Simulation summary

* BaFeNiP2 (C2, #5), neutral Ba vacancy (VBa), supercell size: 30 atoms: r2SCAN mean density of states in a window of roughly ±0.4 eV centred on EF 0.489 states/eV per atom, net spin magnetization integrated over the cell 0.000 μ_B, largest single-site spin moment (m_max) 2.391 μ_B
* TaNb3W4 (Pmmm, #47): PBEsol mean density of states in a window of roughly ±0.4 eV centred on EF 0.704 states/eV per atom, modulus of rigidity (Hill average) 84.10 GPa, E_VRH 227.2 GPa, ν (Hill average) 0.351
* iron hemiboride (I4/mcm, #140), Ru-for-Fe substitution (RuFe), 1 in every 16 substituted: HSE06 mean density of states in a window of roughly ±0.4 eV centred on EF 0.275 states/eV per atom, spin polarization P close to the Fermi level -23.46 %, net spin magnetization integrated over the cell 39.95 μ_B, largest single-site spin moment (m_max) 2.942 μ_B
* 6R-tantalum disulphide (R3m, #160), Nb-for-Ta substitution (NbTa) (site 2 of 2), 1 in every 8 substituted: SCAN+rVV10 mean density of states in a window of roughly ±0.4 eV centred on EF 0.503 states/eV per atom